DFT results

| Formula | Space group | Case | Method | Computed largest gap near EF [eV] | Computed E_gap (HOMO-LUMO) [eV] |
|---|---|---|---|---|---|
| Sc2InAlO6 | R3 | Si-on-Al substitution, substituted fraction x = 1/4 | DFT-PBEsol | 3.331 | 0.000 |
| GaS | - | ultrathin sheet | HSE06@PBE | 3.320 | 3.320 |